(10-10)-oriented D019 InTi3 surface [P63/mmc], 5.1 Å thick film
functional: HSE06
remark: doubtful: it includes the strain energy of another functional's geometry
surface formation energy: 1.71 J/m²

NaErO2 [R-3m]
functional: MS1
largest atomic spin magnetic moment: 2.883 μ_B

tetragonal In2Pt9W [P4/mmm]
functional: r2SCAN+SOC
density of states N(E) averaged over approximately E_F ± 0.4 eV: 0.481 states/eV per atom

V4Fe5Ga [P4/mmm]
functional: PBEsol
remark: without LO-TO splitting
highest Γ-point phonon frequency: 322 cm⁻¹

(100)-oriented tetragonal As3In5P2 surface [I-4m2], 8.5 Å thick film
functional: r2SCAN+D4
surface formation energy: 0.71 J/m²

Hf2TiAl3 [P63/mmc]
functional: r2SCAN+SOC
computed E_g: 0.00 eV

(010)-oriented monoclinic Pb3S2Te3Zn2 surface [Cm], 8.2 Å thick film
functional: r2SCAN
surface formation energy: 0.26 J/m²

monoclinic InMg7 [C2/m], Zn(In) defect, 1/4 substitution
functional: PET-OMat-S (machine-learned potential)
ΔE_sub: 0.26 eV

α-PbO2-type GeO2 [Pbcn], Ru(Ge) defect, 1/8 substitution
functional: PBEsol+SOC
net spin magnetic moment per cell: 1.979 μ_B
largest atomic spin magnetic moment: 1.333 μ_B
largest orbital moment magnitude on any atom: 0.004 μ_B

Y5ScN6 [C2/m], La substituting for Y (site 3 of 3), 1 in 15
functional: OFR2
remark: doubtful: it includes the strain energy of another functional's geometry
ΔE_sub: 1.45 eV

Hf2TiSi2 [P4/mbm]
functional: SCAN
density of states N(E) averaged over approximately E_F ± 0.4 eV: 0.753 states/eV per atom

Nb3Ru4Al [P4/mmm], (110) surface, 10.8 Å film
functional: BEEF-vdW
remark: doubtful: it includes the strain energy of another functional's geometry
surface formation energy: 2.16 J/m²

NiAs-type CuSn, Pt(Cu) defect, 1/16 substitution
functional: MACE-MPA-0 (machine-learned potential)
ΔE_sub: -1.26 eV

monoclinic AlGa2P3 [Pm], Cd(Al) defect (site 1 of 2), 1/4 substitution
functional: SCAN+rVV10
computed maximum gap around the Fermi energy: 1.582 eV
computed energy gap between occupied and unoccupied states: 0.000 eV

A15 SnV3, Mo(V) defect, with 16.7% molybdenum
functional: optB88-vdW
density of states N(E) averaged over approximately E_F ± 0.4 eV: 1.229 states/eV per atom

(100)-oriented tetragonal BiCaIO2 surface [I4mm], 6.0 Å thick film
functional: HSE06
computed minimum direct energy gap: 1.400 eV

rhombohedral Sc2SiTe [R-3m]
functional: r2SCAN
unit cell dimension a: 3.991 Å
cell parameter along the c axis: 20.14 Å
ρ: 4.402 g/cm^3
average nearest-neighbor distance: 2.790 Å
mean interatomic distance between tellurium and its 6 nearest neighbouring atoms: 2.991 Å

(001)-oriented tetragonal Ag4As2Ba surface [P42/mnm], 4.3 Å thick film
functional: PET-MAD-S 1.6 (machine-learned potential)
surface formation energy: 0.60 J/m²

monoclinic CaClO2Y [C2/m]
functional: TM
remark: doubtful
hole effective mass m_h* harmonically averaged over directions: 1.748 m_0

A15 IrTi3, Re(Ti) defect, 1/24 substitution
functional: r2SCAN+SOC
ΔE_sub: -0.45 eV

In2GaAs2Sb [P-3m1], Ge substituting for Ga, 1 in 4
functional: HSE06
ΔE_sub: 0.45 eV

rhombohedral Ag13Bi6Mn2O18 [R3m], distant dopant pair
functional: LDA
density of states N(E) averaged over approximately E_F ± 0.4 eV: 0.104 states/eV per atom
spin polarisation near the Fermi level: 9.47 %
net spin magnetic moment per cell: 6.999 μ_B
largest atomic spin magnetic moment: 4.293 μ_B

monoclinic AsCd2P3Si2 [C2]
functional: r2SCAN+D4
remark: doubtful: it includes the strain energy of another functional's geometry
ΔE_mix vs. I-42d CdSiP2 and I-42d CdSiAs2: 3.358 meV atom⁻¹

(010)-oriented orthorhombic IrPdSi2 surface [Pmc21], 18.2 Å thick film
functional: MVS
WF: 4.31 eV